formula & space group & functional & computed smallest valence-to-conduction band separation at the same k-point [eV] \\
\hline
HfSiO4 & I41/amd & HSE06 & 7.63 \\